Cu2Sb-type manganese aluminum germanide (double counting: fixed, kelvin: 600, wavelength: 633) was studied in r2SCAN+DMFT at 600 K with a fixed double counting, paramagnetic, from the conductivity under 0.5 eV, where its effective plasma frequency ωp from the DMFT optical spectral weight below 0.5 eV equals 2.74 eV.